Q: What does HSE06 ΔSCF on r2SCAN geometries give for amorphous Ga2O3 (defect-free, quenched sample 2) (remark: such values missed their lab check; a learned potential made the glass)?
A: The shift in mean XPS binding energy difference (O 1s − Ga 2p), referenced to crystalline β-phase Ga2O3 is -0.10 eV.